Computed values

Within GGA-PBEsol, rhombohedral Cu2Cd2PSb (No. 160) is found to have a computed band gap Eg of 0.00 eV.
Within r²SCAN, Cr3Re4 (I4/mmm) (+2.25% shear strain between [100] and [001]) is found to have a computed band gap Eg of 0.00 eV.
Within HSE12s, monoclinic HgCd5Se3Te3 (No. 6) is found to have a computed band gap Eg of 0.85 eV.
Within DD-r2SCANH, CsHg2AlTe4 (I222) is found to have a computed band gap Eg of 2.40 eV.
Within HSE, NiSnCl6 (R-3) is found to have a computed band gap Eg of 3.23 eV.
hexagonal CaAgSb (No. 187) was studied in HSE, where its computed band gap Eg equals 0.00 eV.
trigonal Fe2Pt7 (No. 162) (+1% uniaxial strain along [0001]) was studied in WC, where its computed band gap Eg equals 0.00 eV.
trigonal HfMo2S8 (No. 164) was studied in rev-vdW-DF2, where its computed band gap Eg equals 0.60 eV.
Within HSE, trigonal Cd3Zn5S4Se4 (No. 156) is found to have a computed band gap Eg of 1.75 eV.
Within HSE, orthorhombic BAl6P2As5 (No. 44) is found to have a computed band gap Eg of 1.45 eV.
Within GGA-PBEsol, monoclinic AuCuSnTe3 (No. 11) is found to have a computed band gap Eg of 0.00 eV.
orthorhombic TaPd3Rh5 (No. 44) was studied in r2SCAN+rVV10, where its computed band gap Eg equals 0.00 eV.